At the GGA-PBE level, Ta2Ti2CN (space group Cmm2, orthorhombic) (2 + 2 superlattice) shows a calculated VBM–CBM gap of 0.00 eV.